Calculated properties

1. β-phase Si₃N₄(0001) at coverages of 6.0 NH₂ nm⁻² and 6.0 NH nm⁻², reaction N-SiMe(NMe2)2* + NH3 → N-SiMe(NH2)(NMe2)* + HNMe2 (co-reactant's ligand exchange; following N-H* + SiMe(NMe2)3 → N-SiMe(NMe2)2* + HNMe2; the grafted Si is bonded to one NH of the surface), A_cell = 1.50 nm²: r2SCAN+rVV10 TS bond length of the new H-N bond 1.27 Å, TS bond length of the new Si-N bond 1.99 Å, saddle-point distance R(N···H) of the bond broken in the reaction 1.30 Å, saddle-point distance R(Si···N) of the bond broken in the reaction 1.95 Å, lower limit of the transition-state imaginary vibrational frequency 1177 1/cm